| formula | system | method | remark | result |
|---|---|---|---|---|
| silicon vacancy close to the Si(001)/Si3N4 interface | 2.5 Å into the Si from interface 1, Si coordination 4 | HSE | one site in one model; includes a wider rearrangement of the stack; the carrier is trapped on other atoms nearby; its rebonding leaves an atom further out short of a bond; not converged with the cell's size; this method missed its lab check; includes rebonding | vertical level above valence band of Si (charge 0 to -1) 1.43 eV; relaxation energy after the vertical transition (charge 0 to -1) 0.78 eV; mass-weighted displacement ΔQ between the charge states (0/-1) 5.9 amu^½ Å |
| a Si vacancy near the interface of Si2N2O on Si(001) | 0.9 Å into the Si from interface 1, at a site bonded to 2 N + 2 Si | HSE | one site in one model; a nearby site is lower; a lower state of another sort isn't counted; includes a wider rearrangement of the stack; the carrier is trapped on other atoms nearby; its rebonding leaves an atom further out short of a bond; this method missed its lab check | vertical level above valence band of Si (charge +1 to 0) 0.63 eV; relaxation energy after the vertical transition (charge +1 to 0) 0.20 eV; vertical level above valence band of Si (charge 0 to +1) 0.24 eV; relaxation energy after the vertical transition (charge 0 to +1) 0.18 eV; mass-weighted displacement ΔQ between the charge states (+1/0) 1.6 amu^½ Å |